Calculated properties

| formula | symmetry | case | theory | remark | result |
|---|---|---|---|---|---|
| MoGeSi | I4mm | (110) face, 11.5 Å thick film | r2SCAN meta-GGA | - | electronic DOS in a window of about ±0.2 eV centered on the Fermi energy 0.454 states/eV per atom |
| Pt5NiSi3 | Amm2 | - | DFT (PBEsol) | - | θ_D from elastic constants 249.6 K |
| HfZr2Ti2N5 | C2/m | - | DFT (PBEsol) | - | electronic DOS in a window of about ±0.4 eV centered on the Fermi energy 0.372 states/eV per atom |
| FeB-type titanium monosilicide | Pnma | (001) face, 4.9 Å thick film | DFT-LDA | - | mean NN distance 2.436 Å; slab thickness between the outermost nuclei 4.286 Å; minimum distance between any two atoms 2.356 Å |
| Be5Zr | P6/mmm | neutral missing beryllium atom (8-fold site), 54 atoms/cell | DFT (PBE) | - | electronic DOS in a window of about ±0.4 eV centered on the Fermi energy 0.293 states/eV per atom |
| zinc-blende SnC | F-43m | - | DFT (PBE) | - | birefringence (n_e − n_o) 0.000 |
| PtNiGeSi | Pmc21 | - | revPBE | - | electronic DOS in a window of about ±0.2 eV centered on the Fermi energy 0.278 states/eV per atom |
| ordered Cd0.5Zn0.5O | R3m | neutral missing cadmium atom, 28 atoms/cell | PBE+D3 | - | calculated widest DOS gap near the Fermi level E_F 0.261 eV; calculated gap between the highest occupied and lowest unoccupied levels 0.000 eV |
| ZrO2 (zirconia) | Pca21 | neutral missing oxygen atom (3-fold site), 24 atoms/cell | r2SCAN meta-GGA | - | average outward displacement of the defect's nearest neighbors 0.011 Å; largest displacement of a host atom 0.078 Å |
| orthorhombic perovskite cadmium metastannate | - | (001) face, 5.6 Å thick film | DFT (PBE) | - | E_surf 0.97 J m-2 |
| Li2Zn2AsP | P-4m2 | - | HSE06 hybrid DFT | - | calculated electronic band gap 1.54 eV |
| Li2AgCd | F-43m | (100) face, 4.6 Å thick film | PET-OMAD-S (machine-learned potential) | - | E_surf 0.72 J m-2 |
| thortveitite-type scandium disilicate | - | (110) face, 15.2 Å thick film | DFT (PBEsol) | - | ionization potential (IP) 7.21 eV |
| InGa2N3 | P3m1 | neutral In vacancy (site 1 of 2), 36-atom cell, from the pure elements | PBE+D3(BJ) | doubtful: it includes the strain energy of another functional's geometry | defect formation enthalpy ΔH_f 5.84 eV |
| ordered Hf0.5Zr0.5O2 | P-421m | neutral missing hafnium atom, 24 atoms/cell | DFT (PBEsol) | - | average outward displacement of the defect's nearest neighbors 0.271 Å; largest displacement of a host atom 0.786 Å |
| B11 TiAg | - | - | DFT (PBEsol) | - | electronic DOS in a window of about ±0.4 eV centered on the Fermi energy 0.584 states/eV per atom |